First-principles data

At the RPBE on rescaled r2SCAN geometries level, a free-standing 2.84 nm thick (10-10) film of Ni2Al3 (P-3m1) (25 atomic layers, both faces Al-terminated, 300 K, current along [0001]) (remark: not checked against measurements) shows a ballistic conductance per width (Fermi level shifted by -0.2 eV) of 14.8 G₀/nm, a ballistic conductance per width (Fermi level shifted by -0.1 eV) of 13.4 G₀/nm, a ballistic conductance per width (Fermi level shifted by +0.1 eV) of 13.3 G₀/nm and a ballistic conductance per width (Fermi level shifted by +0.2 eV) of 14.4 G₀/nm.
At the RPBE on rescaled r2SCAN geometries level, the substitutional Cu-S pair (both on Ru sites) in Ru (P63/mmc, no. 194) (96-atom host supercell) (remark: the same calculation in r2SCAN missed its lab check on indium's pairs in Cu and Ag) shows a binding energy (of the most stable configuration found, positive if they attract) of 0.370 eV.